Calculated properties

At the HSE06 level, orthorhombic Si7C (space group Amm2) (remark: doubtful) shows a calculated Eg (direct) of 0.201 eV.